Simulation summary

Calculations on SrAg2SiS4 (I-42m) with G0W0 from r2SCAN (with r2SCAN's spin-orbit coupling added) yield a theoretical least direct gap by G0W0 with spin-orbit coupling of 2.76 eV and a theoretical excess of the least direct gap over the band gap by G0W0 with spin-orbit coupling of 0.85 eV.

With G0W0 from r2SCAN (with r2SCAN's spin-orbit coupling added), we obtain for dolomite-type BaSn(BO3)2 a theoretical least direct gap by G0W0 with spin-orbit coupling of 7.11 eV and a theoretical excess of the least direct gap over the band gap by G0W0 with spin-orbit coupling of 0.31 eV.

Calculations on Ga2SnTe (I-42d) with G0W0 from r2SCAN (with r2SCAN's spin-orbit coupling added) yield a theoretical least direct gap by G0W0 with spin-orbit coupling of 0.36 eV and a theoretical excess of the least direct gap over the band gap by G0W0 with spin-orbit coupling of 0.00 eV.

Calculations on bismuth niobate (I41/a) with G0W0 from r2SCAN (with r2SCAN's spin-orbit coupling added) yield a theoretical least direct gap by G0W0 with spin-orbit coupling of 4.23 eV and a theoretical excess of the least direct gap over the band gap by G0W0 with spin-orbit coupling of 0.23 eV.

With G0W0 from r2SCAN (with r2SCAN's spin-orbit coupling added), we obtain for CsLaCdTe3 (Cmcm) a theoretical least direct gap by G0W0 with spin-orbit coupling of 2.63 eV and a theoretical excess of the least direct gap over the band gap by G0W0 with spin-orbit coupling of 0.00 eV.

Calculations on indium monofluoride (Pbcm) with G0W0 from r2SCAN (with r2SCAN's spin-orbit coupling added) yield a theoretical least direct gap by G0W0 with spin-orbit coupling of 1.95 eV and a theoretical excess of the least direct gap over the band gap by G0W0 with spin-orbit coupling of 0.43 eV.

With G0W0 from r2SCAN (with r2SCAN's spin-orbit coupling added), we obtain for MgHg2Te3 (Cc) a theoretical least direct gap by G0W0 with spin-orbit coupling of 0.97 eV and a theoretical excess of the least direct gap over the band gap by G0W0 with spin-orbit coupling of 0.00 eV.

With G0W0 from r2SCAN, we obtain for (NH4)2C4O6N8·2H2O (P-1) a theoretical least direct gap by G0W0 with spin-orbit coupling of 3.88 eV and a theoretical excess of the least direct gap over the band gap by G0W0 with spin-orbit coupling of 0.14 eV.

With G0W0 from r2SCAN (with r2SCAN's spin-orbit coupling added), we obtain for Be2SnSiAs4 (I-4) a theoretical least direct gap by G0W0 with spin-orbit coupling of 1.81 eV and a theoretical excess of the least direct gap over the band gap by G0W0 with spin-orbit coupling of 0.38 eV.

With G0W0 from r2SCAN (with r2SCAN's spin-orbit coupling added), we obtain for CdBe2Te3 (Fdd2) a theoretical least direct gap by G0W0 with spin-orbit coupling of 2.85 eV and a theoretical excess of the least direct gap over the band gap by G0W0 with spin-orbit coupling of 0.00 eV.

With G0W0 from r2SCAN (with r2SCAN's spin-orbit coupling added), we obtain for MgCdZn2S4 (I-42m) a theoretical least direct gap by G0W0 with spin-orbit coupling of 3.70 eV and a theoretical excess of the least direct gap over the band gap by G0W0 with spin-orbit coupling of 0.00 eV.

With G0W0 from r2SCAN (with r2SCAN's spin-orbit coupling added), we obtain for Zr3WN6 (Ibca) a theoretical least direct gap by G0W0 with spin-orbit coupling of 1.43 eV and a theoretical excess of the least direct gap over the band gap by G0W0 with spin-orbit coupling of 0.03 eV.

With G0W0 from r2SCAN (with r2SCAN's spin-orbit coupling added), we obtain for InGaS3 (P61) a theoretical least direct gap by G0W0 with spin-orbit coupling of 3.53 eV and a theoretical excess of the least direct gap over the band gap by G0W0 with spin-orbit coupling of 0.03 eV.

Calculations on pyrite-type MgSe2 with G0W0 from r2SCAN (with r2SCAN's spin-orbit coupling added) yield a theoretical least direct gap by G0W0 with spin-orbit coupling of 3.39 eV and a theoretical excess of the least direct gap over the band gap by G0W0 with spin-orbit coupling of 0.16 eV.

Calculations on silicon dicarbodiimide (Pn-3m) with G0W0 from r2SCAN yield a theoretical least direct gap by G0W0 with spin-orbit coupling of 6.99 eV and a theoretical excess of the least direct gap over the band gap by G0W0 with spin-orbit coupling of 0.00 eV.

With G0W0 from r2SCAN (with r2SCAN's spin-orbit coupling added), we obtain for alacranite (As8S9) (P2/c) a theoretical least direct gap by G0W0 with spin-orbit coupling of 2.84 eV and a theoretical excess of the least direct gap over the band gap by G0W0 with spin-orbit coupling of 0.00 eV.